{"compound": "Sr,Ta-codoped polar orthorhombic Hf0.5Zr0.5O2 (Pca2₁) with 6.25% Sr and 12.5% Ta on the cation sites", "system": "stress-free, one Hf13Zr13Ta4Sr2O64 SQS, monodomain, 1 = long axis, 3 = polarization direction with fluorite as the nonpolar reference", "method": "DFT (PBEsol)", "remark": "not checked against measurements", "piezoelectric constant d33 [pm/V]": -0.7, "piezoelectric constant d31 [pm/V]": -4.0, "piezoelectric constant d32 [pm/V]": -3.4, "piezoelectric constant d15 [pm/V]": -2.0, "piezoelectric constant d24 [pm/V]": 13.0, "piezoelectric constant d33,f of a clamped film (along c) [pm/V]": -3.02}
{"compound": "wurtzite Zn0.67Mg0.33O with Be on 4.17% of the cation sites", "system": "stress-free, one quasi-random Zn30Mg16Be2O48 cell, single domain", "method": "DFT (LDA)", "remark": "the same calculation in r2SCAN+rVV10 missed its lab check", "piezoelectric constant d33 [pm/V]": 14.0, "piezoelectric constant d31 [pm/V]": -6.6, "piezoelectric constant d15 [pm/V]": -11.2, "piezoelectric constant d33,f of a clamped film (along c) [pm/V]": 6.82}
{"compound": "Hf0.5Zr0.5O2 (polar orthorhombic, No. 29) doped with La on 6.25% of cation sites and H on 3.12% of anion sites", "system": "stress-free, one Hf15Zr15La2O62H2 SQS, monodomain, 1 = long axis, 3 = polarization direction with fluorite as the nonpolar reference", "method": "DFT (PBEsol)", "remark": "not checked against measurements", "piezoelectric constant d33 [pm/V]": -2.6, "piezoelectric constant d31 [pm/V]": -2.6, "piezoelectric constant d32 [pm/V]": -2.3, "piezoelectric constant d15 [pm/V]": -3.0, "piezoelectric constant d24 [pm/V]": 7.6, "piezoelectric constant d33,f of a clamped film (along c) [pm/V]": -4.26}
{"compound": "polar orthorhombic (Pca21) ZrO2 with Si on 3.12% of the cation sites and Sn on 3.12% of the cation sites", "system": "stress-free, one quasi-random Zr30SiSnO64 cell, single domain, axis 1 the long one and 3 along the polarization as counted from fluorite", "method": "DFT (r2SCAN)", "remark": "not checked against measurements", "piezoelectric constant d33 [pm/V]": -2.9, "piezoelectric constant d31 [pm/V]": -7.5, "piezoelectric constant d32 [pm/V]": -2.8, "piezoelectric constant d15 [pm/V]": -8.2, "piezoelectric constant d24 [pm/V]": 10.8, "piezoelectric constant d33,f of a clamped film (along c) [pm/V]": -5.38}
{"compound": "Ga,V-codoped polar orthorhombic ZrO2 (Pca2₁) with 9.38% Ga and 9.38% V on the cation sites", "system": "stress-free, one Zr26Ga3V3O64 SQS, monodomain, 1 = long axis, 3 = polarization direction with fluorite as the nonpolar reference", "method": "DFT (PBEsol)", "remark": "not checked against measurements", "piezoelectric constant d33 [pm/V]": 0.2, "piezoelectric constant d31 [pm/V]": -7.6, "piezoelectric constant d32 [pm/V]": -3.0, "piezoelectric constant d15 [pm/V]": -9.0, "piezoelectric constant d24 [pm/V]": 13.0, "piezoelectric constant d33,f of a clamped film (along c) [pm/V]": -2.74}
{"compound": "Ho-doped polar orthorhombic HfO2 (Pca2₁) with Ho on 6.25% of cation sites and charge-compensating vacancies on 1.56% of O sites", "system": "stress-free, one Hf30Ho2O63 SQS, monodomain, 1 = long axis, 3 = polarization direction with fluorite as the nonpolar reference", "method": "r2SCAN+rVV10", "remark": "not checked against measurements", "piezoelectric constant d33 [pm/V]": -2.2, "piezoelectric constant d31 [pm/V]": -2.0, "piezoelectric constant d32 [pm/V]": -2.1, "piezoelectric constant d15 [pm/V]": -2.2, "piezoelectric constant d24 [pm/V]": 6.6, "piezoelectric constant d33,f of a clamped film (along c) [pm/V]": -3.46}
{"compound": "Ba,Mo-codoped polar orthorhombic HfO2 (Pca2₁) with 3.12% Ba and 3.12% Mo on the cation sites", "system": "stress-free, one Hf30BaMoO64 SQS, monodomain, 1 = long axis, 3 = polarization direction with fluorite as the nonpolar reference", "method": "r2SCAN+rVV10", "remark": "not checked against measurements; uncertain, as one strain is very soft; functionals disagree widely", "piezoelectric constant d33 [pm/V]": -2.6}
{"compound": "Sr-doped polar orthorhombic (Pca2_1) Hf0.5Zr0.5O2 with Sr on 3.12% of cation sites, compensating vacancies on 1.56% and uncompensated vacancies on 3.12% of the O sites", "system": "stress-free, one Zr16Hf15SrO61 SQS, monodomain, 1 = long axis, 3 = polarization direction with fluorite as the nonpolar reference", "method": "DFT (r2SCAN)", "remark": "not checked against measurements", "piezoelectric constant d33 [pm/V]": -1.8, "piezoelectric constant d31 [pm/V]": -2.0, "piezoelectric constant d32 [pm/V]": -2.2, "piezoelectric constant d15 [pm/V]": 0.2, "piezoelectric constant d24 [pm/V]": 9.1, "piezoelectric constant d33,f of a clamped film (along c) [pm/V]": -3.11}
{"compound": "Sc,V-codoped polar orthorhombic HfO2 (Pca2₁) with 3.12% Sc and 3.12% V on the cation sites", "system": "stress-free, one Hf30ScVO64 SQS, monodomain, 1 = long axis, 3 = polarization direction with fluorite as the nonpolar reference", "method": "DFT (r2SCAN)", "remark": "not checked against measurements", "piezoelectric constant d33 [pm/V]": -1.6, "piezoelectric constant d31 [pm/V]": -7.2, "piezoelectric constant d32 [pm/V]": -1.7, "piezoelectric constant d15 [pm/V]": -6.7, "piezoelectric constant d24 [pm/V]": 6.6, "piezoelectric constant d33,f of a clamped film (along c) [pm/V]": -3.76}
{"compound": "Mg-doped polar orthorhombic Hf0.25Zr0.75O2 (Pca2₁) with Mg on 3.12% of cation sites and charge-compensating vacancies on 1.56% of O sites", "system": "stress-free, one Zr24Hf7MgO63 SQS, monodomain, 1 = long axis, 3 = polarization direction with fluorite as the nonpolar reference", "method": "r2SCAN+rVV10", "remark": "not checked against measurements", "piezoelectric constant d33 [pm/V]": -2.1, "piezoelectric constant d31 [pm/V]": -2.3, "piezoelectric constant d32 [pm/V]": -3.0, "piezoelectric constant d15 [pm/V]": -2.8, "piezoelectric constant d24 [pm/V]": 8.3, "piezoelectric constant d33,f of a clamped film (along c) [pm/V]": -3.74}
{"compound": "K-doped polar orthorhombic HfO2 (Pca2₁) with K on 6.25% of cation sites and charge-compensating vacancies on 4.69% of O sites", "system": "stress-free, one Hf30K2O61 SQS, monodomain, 1 = long axis, 3 = polarization direction with fluorite as the nonpolar reference", "method": "DFT (PBEsol)", "remark": "not checked against measurements; the polar phase is strongly distorted", "piezoelectric constant d33 [pm/V]": -2.4, "piezoelectric constant d31 [pm/V]": -1.7, "piezoelectric constant d32 [pm/V]": -2.5, "piezoelectric constant d15 [pm/V]": -1.2, "piezoelectric constant d24 [pm/V]": 7.2, "piezoelectric constant d33,f of a clamped film (along c) [pm/V]": -3.71}
{"compound": "(Mg, W)-codoped w-GaN with Mg on 12.5% and W on 4.17% of cation sites", "system": "fully relaxed, single Ga40Mg6W2N48 SQS, single domain", "method": "r2SCAN+rVV10", "remark": "this method missed its lab check", "piezoelectric constant d33 [pm/V]": 4.1, "piezoelectric constant d31 [pm/V]": -1.8, "piezoelectric constant d15 [pm/V]": -3.1, "piezoelectric constant d33,f of a clamped film (along c) [pm/V]": 2.97}
{"compound": "polar orthorhombic HfO2 (No. 29) with 3.12% of the anions replaced by C and 3.12% of the O sites vacant to balance charge", "system": "fully relaxed (zero stress), Hf32C2O60 supercell, single ferroelectric domain, Voigt axes 1 ∥ long lattice vector and 3 ∥ P counted from fluorite", "method": "DFT (r2SCAN)", "remark": "not checked against measurements", "piezoelectric constant d33 [pm/V]": -1.5, "piezoelectric constant d31 [pm/V]": -3.1, "piezoelectric constant d32 [pm/V]": -1.1, "piezoelectric constant d15 [pm/V]": -1.0, "piezoelectric constant d24 [pm/V]": 8.2, "piezoelectric constant d33,f of a clamped film (along c) [pm/V]": -2.77}
{"compound": "vacancy-compensated HfO2:La (space group Pca21, 12.5 at.% La on a cation basis, 3.12% of O sites empty, dopants filling neighboring cation planes ⊥ c in turn)", "system": "fully relaxed (zero stress), Hf28La4O62 supercell, single ferroelectric domain, Voigt axes 1 ∥ long lattice vector and 3 ∥ P counted from fluorite", "method": "DFT (r2SCAN)", "remark": "not checked against measurements; the polar phase is strongly distorted", "piezoelectric constant d33 [pm/V]": -1.8, "piezoelectric constant d31 [pm/V]": -0.8, "piezoelectric constant d32 [pm/V]": -1.4, "piezoelectric constant d15 [pm/V]": -0.1, "piezoelectric constant d24 [pm/V]": 6.2, "piezoelectric constant d33,f of a clamped film (along c) [pm/V]": -2.60}
{"compound": "polar orthorhombic (Pca21) HfO2 with Y on 6.25% of the cation sites and Mo on 3.12% of the cation sites", "system": "stress-free, one quasi-random Hf29Y2MoO64 cell, single domain, axis 1 the long one and 3 along the polarization as counted from fluorite", "method": "DFT (LDA)", "remark": "not checked against measurements", "piezoelectric constant d33 [pm/V]": -2.7, "piezoelectric constant d31 [pm/V]": -1.9, "piezoelectric constant d32 [pm/V]": -1.9, "piezoelectric constant d15 [pm/V]": -1.7, "piezoelectric constant d24 [pm/V]": 8.2, "piezoelectric constant d33,f of a clamped film (along c) [pm/V]": -3.98}
{"compound": "S-substituted polar orthorhombic HfO2 (Pca2_1) with S on 6.25% of the anion sites", "system": "fully relaxed (zero stress), Hf32O60S4 supercell, single ferroelectric domain, Voigt axes 1 ∥ long lattice vector and 3 ∥ P counted from fluorite", "method": "DFT (LDA)", "remark": "not checked against measurements", "piezoelectric constant d33 [pm/V]": -5.1, "piezoelectric constant d31 [pm/V]": 1.9, "piezoelectric constant d32 [pm/V]": -4.4, "piezoelectric constant d15 [pm/V]": -2.3, "piezoelectric constant d24 [pm/V]": 10.3, "piezoelectric constant d33,f of a clamped film (along c) [pm/V]": -6.15}
{"compound": "Tb-doped polar orthorhombic Hf0.5Zr0.5O2 (Pca2₁) with Tb on 6.25% of cation sites and charge-compensating vacancies on 1.56% of O sites", "system": "stress-free, one Hf15Zr15Tb2O63 SQS, monodomain, 1 = long axis, 3 = polarization direction with fluorite as the nonpolar reference", "method": "DFT (PBEsol)", "remark": "not checked against measurements", "piezoelectric constant d33 [pm/V]": -2.4, "piezoelectric constant d31 [pm/V]": -1.7, "piezoelectric constant d32 [pm/V]": -2.7, "piezoelectric constant d15 [pm/V]": -2.5, "piezoelectric constant d24 [pm/V]": 8.6, "piezoelectric constant d33,f of a clamped film (along c) [pm/V]": -3.83}
{"compound": "Sr,W-codoped polar orthorhombic HfO2 (Pca2₁) with 6.25% Sr and 6.25% W on the cation sites", "system": "stress-free, one Hf28Sr2W2O64 SQS, monodomain, 1 = long axis, 3 = polarization direction with fluorite as the nonpolar reference", "method": "DFT (r2SCAN)", "remark": "not checked against measurements", "piezoelectric constant d33 [pm/V]": -2.0, "piezoelectric constant d31 [pm/V]": -7.8, "piezoelectric constant d32 [pm/V]": -1.4, "piezoelectric constant d15 [pm/V]": -4.7, "piezoelectric constant d24 [pm/V]": 7.2, "piezoelectric constant d33,f of a clamped film (along c) [pm/V]": -4.36}
{"compound": "vacancy-compensated HfO2:La (space group Pca21, 6.25 at.% La on a cation basis, 1.56% of O sites empty, dopants filling neighboring cation planes ⊥ c in turn)", "system": "fully relaxed (zero stress), Hf30La2O63 supercell, single ferroelectric domain, Voigt axes 1 ∥ long lattice vector and 3 ∥ P counted from fluorite", "method": "hybrid DFT (HSE06)", "remark": "not checked against measurements", "piezoelectric constant d33 [pm/V]": -2.2, "piezoelectric constant d31 [pm/V]": -4.5, "piezoelectric constant d32 [pm/V]": -1.6, "piezoelectric constant d15 [pm/V]": -4.0, "piezoelectric constant d24 [pm/V]": 5.7, "piezoelectric constant d33,f of a clamped film (along c) [pm/V]": -3.84}
{"compound": "Ga-doped polar orthorhombic Hf0.25Zr0.75O2 (Pca2₁) with Ga on 6.25% of cation sites and charge-compensating vacancies on 1.56% of O sites", "system": "stress-free, one Zr23Hf7Ga2O63 SQS, monodomain, 1 = long axis, 3 = polarization direction with fluorite as the nonpolar reference", "method": "DFT (r2SCAN)", "remark": "not checked against measurements", "piezoelectric constant d33 [pm/V]": -0.9, "piezoelectric constant d31 [pm/V]": -4.2, "piezoelectric constant d32 [pm/V]": -3.2, "piezoelectric constant d15 [pm/V]": -4.8, "piezoelectric constant d24 [pm/V]": 13.6, "piezoelectric constant d33,f of a clamped film (along c) [pm/V]": -2.97}
{"compound": "(Li, Ta)-codoped w-GaN with Li on 4.17% and Ta on 4.17% of cation sites", "system": "fully relaxed, single Ga44Li2Ta2N48 SQS, single domain", "method": "DFT (r2SCAN)", "remark": "the same calculation in r2SCAN+rVV10 missed its lab check", "piezoelectric constant d33 [pm/V]": 3.0, "piezoelectric constant d31 [pm/V]": -1.4, "piezoelectric constant d15 [pm/V]": -2.8, "piezoelectric constant d33,f of a clamped film (along c) [pm/V]": 2.24}
{"compound": "La,Sc-codoped polar orthorhombic (Pca2_1) ZrO2 with La on 6.25% and Sc on 6.25% of the cation sites and compensating vacancies on 3.12% of the O sites", "system": "stress-free, one Zr28La2Sc2O62 SQS, monodomain, 1 = long axis, 3 = polarization direction with fluorite as the nonpolar reference", "method": "hybrid DFT (HSE06)", "remark": "not checked against measurements; a more distorted form of the stress-free polar phase is lower", "piezoelectric constant d33 [pm/V]": -1.5, "piezoelectric constant d31 [pm/V]": -2.8, "piezoelectric constant d32 [pm/V]": -3.0, "piezoelectric constant d15 [pm/V]": -2.9, "piezoelectric constant d24 [pm/V]": 7.1, "piezoelectric constant d33,f of a clamped film (along c) [pm/V]": -3.26}
{"compound": "HfO2 (polar orthorhombic, No. 29) doped with V on 12.5% of cation sites and N on 6.25% of anion sites", "system": "stress-free, one Hf28V4O60N4 SQS, monodomain, 1 = long axis, 3 = polarization direction with fluorite as the nonpolar reference", "method": "DFT (LDA)", "remark": "not checked against measurements", "piezoelectric constant d33 [pm/V]": -2.8, "piezoelectric constant d31 [pm/V]": -31.1, "piezoelectric constant d32 [pm/V]": -7.4, "piezoelectric constant d15 [pm/V]": -27.5, "piezoelectric constant d24 [pm/V]": 0.9, "piezoelectric constant d33,f of a clamped film (along c) [pm/V]": -8.73}
{"compound": "polar orthorhombic (Pca21) HfO2 with La on 3.12% of the cation sites and P on 3.12% of the cation sites", "system": "stress-free, one quasi-random Hf30LaPO64 cell, single domain, axis 1 the long one and 3 along the polarization as counted from fluorite", "method": "r2SCAN+rVV10", "remark": "not checked against measurements", "piezoelectric constant d33 [pm/V]": -1.6, "piezoelectric constant d31 [pm/V]": -3.6, "piezoelectric constant d32 [pm/V]": -1.7, "piezoelectric constant d15 [pm/V]": -2.0, "piezoelectric constant d24 [pm/V]": 7.4, "piezoelectric constant d33,f of a clamped film (along c) [pm/V]": -3.36}